- K3TiBr6 [No. 14]: r2SCAN+U+rVV10 mean spins with what they induce (Ti) 1 μB
- TlFe2S3 [P21/m]: r2SCAN mean spins with what they induce (Fe) 3.67 μB
- Ca3Ni6Pd2Pt [R-3m]: r2SCAN mean spins with what they induce (Ni) 0.48 μB
- V6GeSi [No. 200]: r2SCAN mean spins with what they induce (V) 0.23 μB
- La2FeN3 [Immm]: r2SCAN mean spins with what they induce (Fe) 2.81 μB
- Rb2RhF6 [No. 164]: r2SCAN mean spins with what they induce (Rh) 1 μB
- Li2AgP2O7 [C2/c]: r2SCAN mean spins with what they induce (Ag) 1 μB
- LiPbWF8 [No. 82]: r2SCAN+U mean spins with what they induce (W) 1 μB